According to ωB97M-V/SMD//B3LYP-D4 with no outer waters, the water-solvated [VO(C₃H₂O₄)(OH)(H₂O)₂] complex (distorted octahedral, singlet, ligand bound by 2 carboxyl O; ligand, in any protonation state: malonate) has a min. WBI, V–O(ligand carboxyl) of 0.48, a V–O(ligand carboxyl) Wiberg bond order (max.) of 0.66, a V–O(oxo) WBI of 2.16, a V-OH bond order (Wiberg) of 1.02, a minimum V–water Wiberg bond order of 0.13 and a largest Wiberg index between vanadium and any aqua ligand of 0.31.